{"formula": "MnCo2Al4", "sg": "R-3m", "case": "neutral Co-on-Mn antisite, 42-atom cell, from the pure elements", "xc": "PBEsol", "formation enthalpy [eV]": -0.4}
{"formula": "monoclinic In₇GaTe₄Se₄", "sg": "No. 6", "xc": "PET-MAD-S 1.6+D3(BJ) (machine-learned potential)", "bulk elastic modulus [GPa]": 27}
{"formula": "tetragonal Fe₇Ga", "sg": "No. 139", "xc": "PBEsol", "average DOS within approximately ±0.4 eV of the Fermi level [states/eV per atom]": 0.933, "spin polarisation near the Fermi level [%]": 2.87, "maximum spin magnetic moment on a single atom [μB]": 2.335}
{"formula": "monoclinic MnAu₂Ag₆", "sg": "No. 12", "xc": "HLE17", "total magnetic moment per atom [μB per atom]": 0.5}
{"formula": "CaCuP₂", "case": "(100)-oriented film, ~10 Å thick, indexed on the ordered crystal's axes, outermost Ca replaced by Sr", "xc": "r²SCAN", "work function [eV]": 3.7}
{"formula": "monoclinic Cd₅Se₂Te₃", "sg": "No. 8", "case": "Sb-on-Se substitution (SbSe), 1 in every 6 substituted", "xc": "r²SCAN", "lattice constant a [Å]": 7.857, "cell length b [Å]": 22.74, "length of lattice vector c [Å]": 4.539, "average of the 4 shortest interatomic distances from the doping site [Å]": 2.766, "relative change in volume per atom [%]": 1.140}
{"formula": "monoclinic Sr₄P₂ClBr", "sg": "No. 10", "xc": "PBEsol", "remark": "doubtful", "hole effective mass (harmonic mean over directions) [m0]": 0.714}
{"formula": "tetragonal PdPt₃Ni₄Ge₂Ti₂", "sg": "No. 107", "xc": "r²SCAN", "crystallographic density D_x [g/cc]": 11.55, "mean nearest-neighbour (NN) spacing [Å]": 2.450, "lattice constant a [Å]": 5.171, "length of lattice vector c [Å]": 12.56, "average bond length from Pd to its 13 closest atoms [Å]": 2.868, "average bond length from Pt to its 13 closest atoms [Å]": 2.876}